DFT results

compound & case & functional & energy of the next electron configuration found above the lowest at 0.5 Å separation [eV] & energy of the next electron configuration found above the lowest at 0.6 Å separation [eV] & energy of the next electron configuration found above the lowest at 0.7 Å separation [eV] & energy of the next electron configuration found above the lowest at 0.8 Å separation [eV] & energy of the next electron configuration found above the lowest at 0.9 Å separation [eV] & energy of the next electron configuration found above the lowest at 1 Å separation [eV] \\
\hline
neutral La atom interacting with a neutral Re atom in vacuum & most stable electronic state found & scalar-relativistic r2SCAN & 0.03 & 0.13 & 0.13 & 0.45 & 0.46 & 0.46 \\